Simulation summary

Task: estimate the PBE+D3(BJ) result for PtSSe in P21/m.
Answer: heat of formation -0.41 eV per atom

Task: estimate the RPBE result for ordered NiGe$_{0.5}$Si$_{0.5}$ in Pmc2$_{1}$ (remark: doubtful: it includes the strain energy of another functional's geometry).
Answer: heat of formation -0.31 eV per atom

Q: What does PET-MAD-S 1.6 (machine-learned potential) give for V$_{2}$Nb$_{2}$CN$_{3}$ in Cm?
A: The heat of formation is -1.05 eV per atom.

Q: What does DFT-PBE give for B$_{3}$P$_{2}$N in Cmc2$_{1}$ (remark: doubtful: it includes the strain energy of another functional's geometry)?
A: The heat of formation is -0.40 eV per atom.

Q: What does PBE+D3(BJ) give for Mo$_{2}$TiWTe$_{8}$ in Pm?
A: The heat of formation is -0.28 eV per atom.

Task: estimate the DFT-PBEsol result for W$_{3}$Nb$_{5}$C$_{8}$ in I4/mmm.
Answer: heat of formation -0.35 eV per atom

Q: What does optB86b-vdW give for SnO$_{2}$ in R32 (remark: doubtful: it includes the strain energy of another functional's geometry)?
A: The heat of formation is -1.36 eV per atom.
In experiments on SnO2 (P42/mnm), the formation enthalpy is -138.1 kcal/mol, or -1.996 eV/atom (291 K).

Q: What does PET-MAD-S 1.6 (machine-learned potential) give for an isolated sheet of ordered W$_{0.5}$Mo$_{0.5}$Te$_{1.25}$Se$_{0.75}$?
A: The heat of formation is -0.35 eV per atom.

Q: What does RPBE give for an isolated sheet of BiY$_{3}$O$_{4}$Cl$_{4}$ (remark: doubtful: it includes the strain energy of another functional's geometry)?
A: The heat of formation is -2.47 eV per atom.

Task: estimate the DFT-PBEsol result for MnP-type PdSi (remark: doubtful: it includes the strain energy of another functional's geometry).
Answer: heat of formation -0.61 eV per atom
In the lab, it shows a formation enthalpy of -54 kJ/mol, or -0.28 eV/atom.

Q: What does DFT-PBE give for W$_{3}$Ge$_{2}$Si$_{4}$ in I4/mmm?
A: The heat of formation is -0.17 eV per atom.

Q: What does DFT (LDA) give for PdPtSi$_{2}$ in Pmc2$_{1}$ (remark: doubtful: it includes the strain energy of another functional's geometry)?
A: The heat of formation is -0.64 eV per atom.

Q: What does DFT-r2SCAN give for PtPdAs$_{4}$ in P2$_{1}$/c?
A: The heat of formation is -0.48 eV per atom.

Task: estimate the r2SCAN+rVV10 result for Al$_{2}$NiRh in P4/mmm (remark: doubtful: it includes the strain energy of another functional's geometry).
Answer: heat of formation -0.90 eV per atom

Task: estimate the SevenNet-0 (machine-learned potential) result for SnZrSe$_{4}$ in C2/m (remark: doubtful: it includes the strain energy of another functional's geometry).
Answer: heat of formation -0.83 eV per atom

Q: What does DFT (LDA) give for Sn$_{3}$PbO$_{4}$ in Pmm2?
A: The heat of formation is -1.36 eV per atom.

Q: What does PET-OMat-S (machine-learned potential) give for LiAgNb2Te6 in C2/m?
A: The heat of formation is -0.41 eV per atom.

Task: estimate the PET-MAD-S 1.6 (machine-learned potential) result for ordered InAs$_{0.5}$P$_{0.25}$Sb$_{0.25}$ in P-42m.
Answer: heat of formation -0.31 eV per atom

Q: What does DFT-r2SCAN give for ordered Cd$_{0.5}$Hg$_{0.5}$ZnPBr$_{0.5}$Cl$_{0.5}$ in Cm (remark: doubtful: it includes the strain energy of another functional's geometry)?
A: The heat of formation is -0.52 eV per atom.

Task: estimate the DFT-r2SCAN result for WV$_{2}$TiO$_{10}$ in Pmn2$_{1}$.
Answer: heat of formation -2.49 eV per atom

Q: What does PET-OMat-S (machine-learned potential) give for GeSi$_{2}$N$_{4}$ in Cc?
A: The heat of formation is -0.72 eV per atom.

Task: estimate the DFT-PBEsol result for ordered In$_{0.5}$Ga$_{0.5}$As in Pmc2$_{1}$.
Answer: heat of formation -0.24 eV per atom

Q: What does DFT (LDA) give for ordered Sn$_{0.5}$Si$_{0.5}$Pb in P3m1?
A: The heat of formation is 0.34 eV per atom.

Q: What does DFT-PBEsol give for monoclinic TaRbO$_{3}$?
A: The heat of formation is -2.69 eV per atom.